When V6PtGa (space group Pm-3) is calculated with r2SCAN+SOC, the E_form is -0.4 eV atom⁻¹.

When Ta4C (space group I41/amd, no. 141) is calculated with DFT-r2SCAN, the E_form is -0.1 eV atom⁻¹.

When AlHg2 (space group Cmmm, no. 65) is calculated with DFT (LDA), the E_form is 0.1 eV atom⁻¹.

We ran DFT-HSE06 on InAuHf (space group F-43m, no. 216) (remark: doubtful: it includes the strain energy of another functional's geometry) and found that its E_form is -0.5 eV atom⁻¹.